Compound & Case & Method & Remark & Change in apparent activation energy relative to the clean surface, both measured from the gas phase [eV] \\
\hline
the reaction SiH2Cl2* → SiHCl2* + H* on Co/Si-terminated CoSi(100) precovered with 1.9 (Cp) per nm² & 1.56 nm² cell & optB88-vdW//rev-vdW-DF2 & the same calculation in rev-vdW-DF2 missed its lab check on clean surfaces' barriers; the clean surface's value is doubtful; the clean surface's cell may differ in width & -0.28 \\
WO$_2$Cl$_2$* → WO$_2$Cl* + Cl* on tetragonal WSi$_2$(112), Si-terminated, 4.0 N(CH$_3$)$_2$ nm⁻² precoverage & surface cell area 1.24 nm² & rev-vdW-DF2 & this method missed its lab check on clean surfaces' barriers; the saddle has no imaginary mode on a rigid slab; the surface itself rearranges; the layer rearranges into a higher form than its reference, and a lower one may exist & 1.49 \\
surface reaction SiH$_3$CH$_3$* → SiH$_2$CH$_3$* + H* over NiSi(111) (Ni/Si termination) at an iPr-dad coverage of 0.6 per nm² & 1.54 nm² cell, iPr-dad: 1,4-diisopropyl-1,4-diazabutadiene & optB88-vdW//rev-vdW-DF2 & the same calculation in rev-vdW-DF2 missed its lab check on clean surfaces' barriers; the saddle is mainly another motion than the bond's breaking; the clean surface's cell may differ in width; it binds differently on the clean surface & -0.05 \\
Mo–(CH$_3$)$_3$CN bond scission step Mo((CH$_3$)$_3$CN)2(N(CH$_3$)$_2$)2* → Mo((CH$_3$)$_3$CN)(N(CH$_3$)$_2$)2* + (CH$_3$)$_3$CN* on an Mo(321) surface carrying 16.2 B atoms nm⁻² & surface cell area 1.67 nm² & RPBE//rev-vdW-DF2 & the barrier may be far too high, as the path may not begin at the reactant's lowest pose; the surface itself rearranges; only an estimate, as no saddle converged; the clean surface's value is doubtful & 0.51 \\
the reaction Rh(acac)(cod)* → Rh(cod)* + acac* on Rh(111) precovered with 5.7 CO per nm² & 1.57 nm² cell, acac: acetylacetonate, cod: 1,5-cyclooctadiene & r2SCAN+rVV10//rev-vdW-DF2 & the same calculation in rev-vdW-DF2 missed its lab check on clean surfaces' barriers; DFT didn't follow the whole path; the slab's lower magnetic state isn't used; the clean surface's value is doubtful & -0.26 \\
the reaction CH3CH(CH3)OH* → CH3CH(CH2)OH* + H* on Ru(0001) precovered with 4.9 C2H5 per nm² & 1.02 nm² cell & RPBE//rev-vdW-DF2 & the layer has a lower arrangement that the search missed; the search may have missed a lower arrangement of the layer & 1.14 \\
Cl transfer to the surface (MoCl$_4$* → MoCl$_3$* + Cl*) on the Si-terminated Mo$_3$Si(110) slab with a preadsorbed I layer of 5.9 atoms nm⁻² & surface cell area 1.35 nm² & rev-vdW-DF2 & this method missed its lab check on clean surfaces' barriers; it binds differently on the clean surface & 3.66 \\
reaction Si3H8* → SiH3SiH2* + SiH3* on Si-terminated CoSi2(111) precovered with 0.7 iPr-dad per nm² & 1.49 nm² cell, iPr-dad: 1,4-diisopropyl-1,4-diazabutadiene & optB88-vdW//rev-vdW-DF2 & the same calculation in rev-vdW-DF2 missed its lab check on clean surfaces' barriers; the clean surface's cell may differ in width & -0.14 \\
the reaction O2* → 2 O* on Ir(111) precovered with 1.9 hfac per nm² & 1.61 nm² cell, hfac: hexafluoroacetylacetonate & rev-vdW-DF2 & this method missed its lab check on clean surfaces' barriers; the clean surface's cell may differ in width & 0.13 \\
the reaction IrF6* → IrF5* + F* on Si-terminated IrSi(011) (axes b < a < c) precovered with 3.8 N(CH3)2 per nm² & 1.57 nm² cell & rev-vdW-DF2 & this method missed its lab check on clean surfaces' barriers; the layer rearranges into a higher form than its reference, and a lower one may exist; the clean surface's value is doubtful & -0.06 \\
reaction Ru(acac)3* + H* → Ru(acac)2* + Hacac* on Al-terminated RuAl(100) precovered with 11.2 H per nm² & 1.61 nm² cell, Hacac: acetylacetone (enol), acac: acetylacetonate & rev-vdW-DF2 & this method missed its lab check on clean surfaces' barriers; the barrier may be far too high, as the path may not begin at the reactant's lowest pose; a lower path, on which other bonds change too, may exist; the clean surface's value is doubtful; only an estimate, as no saddle converged; the clean surface's cell may differ in width; it binds differently on the clean surface & 0.81 \\
H elimination from adsorbed Si$_3$H$_8$ to adsorbed SiH$_3$SiH$_2$SiH$_2$ on Si-terminated PtSi(011) (lattice axes b < a < c) carrying 15.8 preadsorbed Si/nm² & surface cell area 1.58 nm² & r2SCAN+rVV10//rev-vdW-DF2 & the same calculation in rev-vdW-DF2 missed its lab check on clean surfaces' barriers; the search may have missed a lower arrangement of the layer; the clean surface was searched harder than the layer & 0.51 \\
dissociation of adsorbed Si$_2$Cl$_6$ into 2 adsorbed SiCl$_3$ on the Si-terminated NbSi$_2$(10$\bar{1}$2) surface precovered with 7.8 Cl per nm² & surface cell area 1.53 nm² & optB88-vdW//rev-vdW-DF2 & the same calculation in rev-vdW-DF2 missed its lab check on clean surfaces' barriers; the surface itself rearranges; counts from the reactant's rearranged layer; the top may be too high, as its layer is in a higher form than the reactant's; the clean surface's value is doubtful; only an estimate, as no saddle converged & 3.82 \\
reaction Ti(N(CH3)2)2Cl2* → Ti(N(CH3)2)2Cl* + Cl* on Si-terminated C54-TiSi2(111) precovered with 5.1 I per nm² & surface cell area 1.36 nm² & RPBE//rev-vdW-DF2 & the barrier may be too high, as the path starts above the reactants' lowest state; the layer rearranges into a higher form than its reference, and a lower one may exist; it binds differently on the clean surface & 0.44 \\
reaction Ni(CH2CHCH2)(Cp)* → Ni(CH2CCH2)(Cp)* + H* on Si-terminated NiSi2(111) precovered with 5.2 I per nm² & surface cell area 1.15 nm² & RPBE//rev-vdW-DF2 & it binds differently on the clean surface; the clean surface's value is doubtful & 1.21 \\
reaction Al(N(CH3)2)3* → Al(N(CH3)2)2* + N(CH3)2* on Al-terminated θ-CuAl2(001) precovered with 2.2 hfac per nm² & 1.83 nm² cell, hfac: hexafluoroacetylacetonate & r2SCAN+rVV10//rev-vdW-DF2 & the same calculation in rev-vdW-DF2 missed its lab check on clean surfaces' barriers; the layer has a lower arrangement that the search missed; the surface itself rearranges; the layer rearranges into a higher form than its reference, and a lower one may exist; the search may have missed a lower arrangement of the layer; it binds differently on the clean surface & 1.75 \\